{"compound": "Al6CuTa", "space_group": "#123", "system": "neutral Al monovacancy (next to 8 Al and 4 Ta), 32 atoms per supercell", "method": "DFT-r2SCAN", "D(E) averaged from about 0.4 eV below to about 0.4 eV above EF [states/eV per atom]": 0.475}
{"compound": "Co3Ni5Ru2", "space_group": "#156", "system": "Ni-site Pt (site 4 of 5), 20% Pt-doped", "method": "optB88-vdW", "D(E) averaged from about 0.4 eV below to about 0.4 eV above EF [states/eV per atom]": 1.311, "degree of spin polarisation around EF [%]": -36.72, "cell spin magnetic moment [μ_B]": 6.873, "maximum spin magnetic moment on a single atom [μ_B]": 1.741}
{"compound": "Ag2S6SbV3", "space_group": "#157", "system": "S-site Cl (3-fold site), sublattice concentration 1/18", "method": "optB88-vdW+U", "D(E) averaged from about 0.4 eV below to about 0.4 eV above EF [states/eV per atom]": 0.530}
{"compound": "CGe3Si4", "space_group": "#25", "method": "DFT (LDA)", "D(E) averaged from about 0.4 eV below to about 0.4 eV above EF [states/eV per atom]": 0.098}
{"compound": "NiB", "space_group": "Cmcm", "system": "Sb substituting for Ni, 1 in 12", "method": "DFT-r2SCAN", "D(E) averaged from about 0.4 eV below to about 0.4 eV above EF [states/eV per atom]": 0.433}
{"compound": "Ni6P2Sr", "space_group": "#123", "system": "neutral Ni monovacancy (12-fold site), 36 atoms per supercell", "method": "DFT-r2SCAN", "D(E) averaged from about 0.4 eV below to about 0.4 eV above EF [states/eV per atom]": 0.899, "degree of spin polarisation around EF [%]": -26.70, "maximum spin magnetic moment on a single atom [μ_B]": 0.883}
{"compound": "AuCo2Sc5", "space_group": "#69", "system": "neutral Co monovacancy (site 2 of 2), 32 atoms per supercell", "method": "DFT-r2SCAN", "D(E) averaged from about 0.4 eV below to about 0.4 eV above EF [states/eV per atom]": 1.012}
{"compound": "IrV3Zr2", "space_group": "#194", "system": "Zr-site Hf, 8.33% Hf-doped", "method": "DFT-r2SCAN", "D(E) averaged from about 0.4 eV below to about 0.4 eV above EF [states/eV per atom]": 0.940}
{"compound": "CaIrNi", "space_group": "C2/m", "system": "neutral Ir vacancy, 36-atom cell", "method": "r²SCAN+SOC", "D(E) averaged from about 0.4 eV below to about 0.4 eV above EF [states/eV per atom]": 0.706}
{"compound": "IrMgNbNi", "space_group": "#216", "system": "Ir-site Co, sublattice concentration 1/8", "method": "AM05", "D(E) averaged from about 0.4 eV below to about 0.4 eV above EF [states/eV per atom]": 0.881}
{"compound": "Hf3Se5Sn2Te5", "space_group": "#1", "system": "neutral Te monovacancy (site 3 of 5), 30 atoms per supercell", "method": "optB88-vdW", "D(E) averaged from about 0.4 eV below to about 0.4 eV above EF [states/eV per atom]": 0.251}
{"compound": "Ge3OZr5", "space_group": "#162", "system": "Zr-site Hf (8-fold site), sublattice concentration 1/30", "method": "DFT-r2SCAN", "D(E) averaged from about 0.4 eV below to about 0.4 eV above EF [states/eV per atom]": 0.406}